First-principles data

Task: estimate the r2SCAN+SOC result for the (1 1 0) Sc2HfGa surface (space group P4/mmm) (4.5 Å film).
Answer: surface energy σ 1.32 J/m2

Q: What does r2SCAN+SOC give for the (001) surface of Ti2Ga (space group Cmcm) (9.1 Å film) (remark: doubtful: it includes the strain energy of another functional's geometry)?
A: The surface energy σ is 1.98 J/m2.

Task: estimate the HSE06 hybrid DFT result for the (1 1 0) TiRuRhZn surface (space group P4mm) (6.5 Å film) (remark: doubtful: it includes the strain energy of another functional's geometry).
Answer: surface energy σ 2.33 J/m2

Q: What does DFT-LDA give for the (1 1 0) chalcopyrite AISe surface (8.6 Å film) (remark: doubtful: it includes the strain energy of another functional's geometry)?
A: The surface energy σ is 0.43 J/m2.

Task: estimate the PET-OMAD-S (machine-learned potential) result for the (1 0 1) Zr5Ga3 surface (space group I4/mcm) (9.5 Å film).
Answer: surface energy σ 1.69 J/m2

Q: What does HSE06 hybrid DFT give for the (0 0 1) RbZnI3 surface (space group C2/m) (5.8 Å film)?
A: The surface energy σ is 0.03 J/m2.

Q: What does GGA-PBEsol give for the (10-10) Ti6In2N surface (space group P-3m1) (10.2 Å film)?
A: The surface energy σ is 1.76 J/m2.

Q: What does PET-OMAD-S (machine-learned potential) give for the (010) surface of Ag7Cu3 (space group Amm2) (4.0 Å film)?
A: The surface energy σ is 1.27 J/m2.

Q: What does r2SCAN meta-GGA give for the (1 1 1) PdIn2 surface (space group Fm-3m) (18.3 Å film)?
A: The surface energy σ is 0.83 J/m2.

Task: estimate the GGA-PBEsol result for the (0 0 1) Ni4Au2Si7 surface (space group C2/m) (7.5 Å film).
Answer: surface energy σ 2.02 J/m2

Q: What does HSEsol+SOC give for the (0 1 0) Ba2SrS3 surface (space group Immm) (9.3 Å film) (remark: doubtful: it includes the strain energy of another functional's geometry)?
A: The surface energy σ is 0.39 J/m2.

Q: What does r2SCAN meta-GGA give for the (0 1 0) Cs2ZnSi surface (space group Cmcm) (15.5 Å film)?
A: The surface energy σ is 0.38 J/m2.

Q: What does GGA-PBEsol give for the (0 0 1) manganese metatitanate surface (space group Pnma) (10.2 Å film) (remark: not the ground state)?
A: The surface energy σ is 1.00 J/m2.

Q: What does rev-vdW-DF2 give for the (1 0 0) Rh5Ge2Si surface (space group Pbam) (5.4 Å film) (remark: doubtful: it includes the strain energy of another functional's geometry)?
A: The surface energy σ is 1.82 J/m2.

Task: estimate the AM05 result for the (1 1 0) Sr2OsH6 surface (space group Fm-3m) (5.3 Å film) (remark: doubtful: it includes the strain energy of another functional's geometry).
Answer: surface energy σ 0.70 J/m2

Q: What does SG4 give for the (11-20) SrLaCu2Sb2 surface (space group P-3m1) (6.6 Å film) (remark: doubtful: it includes the strain energy of another functional's geometry)?
A: The surface energy σ is 1.05 J/m2.

Task: estimate the r2SCAN+SOC result for the (010) surface of Ba5ZnIn2 (space group Pbam) (7.1 Å film) (remark: doubtful: it includes the strain energy of another functional's geometry).
Answer: surface energy σ 0.34 J/m2

Q: What does vdW-DF2 give for the (11-20) FrScSe2 surface (space group P63/mmc) (4.0 Å film) (remark: doubtful: it includes the strain energy of another functional's geometry)?
A: The surface energy σ is 0.16 J/m2.

Q: What does HSEsol+SOC give for the (1 1 0) RuIrO4 surface (space group I41md) (11.2 Å film) (remark: doubtful: it includes the strain energy of another functional's geometry)?
A: The surface energy σ is 2.31 J/m2.

Task: estimate the r2SCAN meta-GGA result for the (0 1 0) HfW3C4 surface (space group C2/m) (6.2 Å film).
Answer: surface energy σ 2.86 J/m2

Task: estimate the MS0 result for the (110) surface of BaCu4P2 (space group C2/m) (11.4 Å film) (remark: doubtful: it includes the strain energy of another functional's geometry).
Answer: surface energy σ 0.84 J/m2

Q: What does PET-MAD-S 1.6 (machine-learned potential) give for the (0 1 0) HfPdSb surface (space group Pnma) (10.9 Å film)?
A: The surface energy σ is 1.17 J/m2.

Task: estimate the r2SCAN meta-GGA result for the (0 1 0) NaLiTe surface (space group Pnma) (9.1 Å film).
Answer: surface energy σ 0.44 J/m2

Q: What does r2SCAN+SOC give for the (10-10) YZrP2 surface (space group R-3m) (11.0 Å film) (remark: doubtful: it includes the strain energy of another functional's geometry)?
A: The surface energy σ is 1.99 J/m2.